Computed values

We ran PBEsol on r²SCAN+rVV10 geometries on a freestanding HfO2 membrane with (100) faces and 6 cation layers, derived from the antipolar orthorhombic Pbca polymorph (indices based on a 10.0 × 5.2 × 5.0 Å unit cell, +1.5% in-plane biaxial strain, no adsorbates) (remark: not checked against measurements; it may have no barrier to the lower form; only metastable) and found that its surface energy (mean of both faces, relative to the equally strained crystal) is 1.85 J m⁻², its total energy minus that of the strain-free bulk P21/c structure is 583.5 meV per cation and its absolute electrostatic potential energy difference between the vacuum regions on either side of the slab is 0.00 eV.
When a free-standing (100) film of 8 cation layers cut from antipolar orthorhombic (Pbca) ZrO2 (indexed on a 10.1 × 5.3 × 5.1 Å cell, bare) is calculated with one-shot HSE06 on r²SCAN+rVV10 orbitals and geometries (remark: not checked against measurements), the surface energy (mean of both faces) is 1.75 J m⁻², the ΔE_tot w.r.t. the bulk P21/c phase is 420.8 meV per cation and the relative energy of the parent bulk polymorph, referenced to bulk monoclinic P21/c is 54.5 meV per cation.
We ran r²SCAN+rVV10 on an unsupported (110) nanosheet comprising 8 cationic layers of t-Hf0.5Zr0.5O2 (P42/nmc) (indices based on a 3.6 × 3.6 × 5.2 Å unit cell, layered Hf/Zr ordering, bare surfaces) (remark: not checked against measurements; it may have no barrier to the lower form; only metastable) and found that its surface energy (mean of both faces) is 2.06 J m⁻², its ΔE_tot w.r.t. the bulk P21/c phase is 516.5 meV per cation, its E_rel with respect to the lowest minimum located for this film is 89 meV per cation and its absolute electrostatic potential energy difference between the vacuum regions on either side of the slab is 0.01 eV.